Simulation summary

With HSE06 hybrid DFT, we obtain for S on C's site next to a vacancy of Si in 4H-SiC (P63mc) (on the hexagonal site of Si and the quasi-cubic site of C, net spin 1 μB at charge +1 and 2 μB at charge 0) (remark: the spin is unsure; may be a broken-symmetry spin state; such values missed their lab check) an emission width at 0 K (electron capture at charge +1) of 0.30 eV and an emission width at 0 K (hole capture at charge 0) of 0.39 eV. With DD-r²SCAN, we obtain for Ge on C's site next to Mg on C's site in C (Fd-3m) (net spin 1 μB at charge +1 and 0 μB at charge 0) (remark: it has rearranged away from the named sites; such values missed their lab check) an emission width at 0 K (electron capture at charge +1) of 0.31 eV and an emission width at 0 K (hole capture at charge 0) of 0.16 eV. Calculations on a silicon-for-aluminum substitution adjacent to a missing aluminum atom (SiAl–VAl) in 2H-AlN (total magnetic moment 2 μB for q = 0 and 1 μB for q = -1) with r2SCAN meta-GGA (remark: such values missed their lab check) yield an emission width at 0 K (electron capture at charge 0) of 0.44 eV and an emission width at 0 K (hole capture at charge -1) of 0.47 eV. With DD-r²SCAN, we obtain for Al on Hf's site next to a vacancy of O in monoclinic HfO2 (P21/c) (on the O site with 4 Hf neighbours at a mean 2.20 Å, net spin 0 μB at charge -1 and 1 μB at charge -2) (remark: the pair isn't bound at some charges; the host also self-traps holes; such values missed their lab check) an emission width at 0 K (hole capture at charge -2) of 0.50 eV. Calculations on Ga on Si's site next to interstitial Mn in diamond cubic Si (Fd-3m) (net spin 5 μB at charge +1 and 4 μB at charge 0) with r2SCAN meta-GGA (remark: such values missed their lab check) yield an emission width at 0 K (hole capture at charge 0) of 0.10 eV. With HSE06 hybrid DFT, we obtain for a silicon-for-arsenic substitution adjacent to a missing arsenic atom (SiAs–VAs) in cubic GaAs (total magnetic moment 0 μB for q = +2 and 1 μB for q = +1) (remark: one charge is never the lowest (negative U); such values missed their lab check) an emission width at 0 K (electron capture at charge +2) of 0.11 eV. With r2SCAN meta-GGA, we obtain for a nickel-for-aluminum substitution (NiAl) in alpha-Al<sub>2</sub>O<sub>3</sub> (R-3c) (total magnetic moment 0 μB for q = +1 and 1 μB for q = 0) (remark: such values missed their lab check) an emission width at 0 K (electron capture at charge +1) of 0.73 eV.